Simulation summary

LAK run on SrPdGa3 (space group Cmcm), r2SCAN structure, axes c < a < b finished: product ρλ of resistivity and mean free path (constant mean free path, along a) = 21.5 ×10⁻¹⁶ Ω m², product ρλ of resistivity and mean free path (constant mean free path, along b) = 27.8 ×10⁻¹⁶ Ω m², product ρλ of resistivity and mean free path (constant mean free path, along c) = 19.2 ×10⁻¹⁶ Ω m², product ρλ of resistivity and mean free path (constant mean free path, from the conductivity's mean over directions) = 22.3 ×10⁻¹⁶ Ω m²